Computed values

Sc4SbTe4 [No. 12], uniaxial strain ∥ [001]: +1%; HSE06 hybrid DFT; average DOS within approximately ±0.2 eV of the Fermi level: 0.258 states/eV per atom; total energy per atom referenced to zero strain: 0.537 meV atom⁻¹; applied uniaxial stress (σ > 0 for tension): 0.608 GPa
Pb2CdSSe2 [No. 107], +0.8% isotropic strain within the (001) plane; DFT (PBEsol); average DOS within approximately ±0.2 eV of the Fermi level: 0.080 states/eV per atom; total energy per atom referenced to zero strain: 1.147 meV atom⁻¹; half-trace of the in-plane stress tensor (compression negative): 1.004 GPa
BaIrPtO6 [P312], -0.5% biaxial strain in the (0001) plane; DFT (PBEsol); average DOS within approximately ±0.2 eV of the Fermi level: 0.703 states/eV per atom; spin polarization near E_F: 7.45 %; largest atomic spin magnetic moment: 0.721 μ_B
FeCoIn [No. 107]; BEEF-vdW; average DOS within approximately ±0.2 eV of the Fermi level: 0.754 states/eV per atom; avg. Fermi velocity v_F: 3.472 10⁵ m/s; spin polarization near E_F: -55.15 %; largest atomic spin magnetic moment: 2.640 μ_B
Fe5Ga3 [No. 65]; DFT-LDA; average DOS within approximately ±0.2 eV of the Fermi level: 1.054 states/eV per atom; spin polarization near E_F: -52.30 %; largest atomic spin magnetic moment: 2.486 μ_B
MnFe [No. 221]; PBEsol+SOC; average DOS within approximately ±0.2 eV of the Fermi level: 1.151 states/eV per atom; largest atomic spin magnetic moment: 1.625 μ_B; largest orbital moment magnitude on any atom: 0.033 μ_B; energy relative to the CuPt-type phase: 60.71 meV atom⁻¹
NiTi2Te4 [No. 12]; DFT (PBEsol); average DOS within approximately ±0.2 eV of the Fermi level: 0.571 states/eV per atom; Voigt–Reuss–Hill shear modulus: 41.72 GPa; Young's modulus (Voigt–Reuss–Hill average): 105.7 GPa; VRH Poisson's ratio: 0.267; v_L (polycrystal): 4.251 km/s; v_t (polycrystal): 2.398 km/s
NbFe4Rh [No. 216], moments at tetrahedral angles; DFT (PBEsol); average DOS within approximately ±0.2 eV of the Fermi level: 1.606 states/eV per atom; largest atomic spin magnetic moment: 1.349 μ_B; energy relative to the FM-initialized state: 126.5 meV per Fe atom